tetragonal ordered YAs0.5P0.5 in P4/mmm was studied in r2SCAN, where its elastic modulus c11 equals 162 GPa, its elastic modulus c12 equals 64.9 GPa, its elastic modulus c13 equals 29.2 GPa, its elastic modulus c33 equals 199 GPa, its elastic modulus c44 equals 48.6 GPa and its elastic modulus c66 equals 84.6 GPa. Within r2SCAN, PdPtB in P2/m is found to have an elastic modulus c11 of 247 GPa, an elastic modulus c12 of 174 GPa, an elastic modulus c13 of 215 GPa, an elastic modulus c22 of 296 GPa, an elastic modulus c23 of 160 GPa and an elastic modulus c33 of 263 GPa.